r2SCAN meta-GGA run on trigonal ZrGeSi2O8 [P3], external pressure of 8 GPa finished: lattice constant a = 4.854 Å, unit-cell edge length c = 9.202 Å, crystallographic density Dx = 3.078 g/cm^3, average nearest-neighbour interatomic distance = 1.636 Å
DFT (PBE) run on tetragonal Ca2FeTaO6 [P4/mmm] (remark: doubtful) finished: net magnetic moment μ = 0.31 μ_B/atom
DFT (PBEsol) run on TlSrHg2 [Fm-3m], on the lattice of NaSrHg2 finished: average nearest-neighbour interatomic distance = 3.302 Å, average of the 8 shortest interatomic distances from the Tl site = 3.302 Å
r²SCAN+D3(BJ) run on Mg2CdZn3O6 [Cm], -2.25% uniaxial strain along [001] finished: effective mass of electrons = 0.25 m0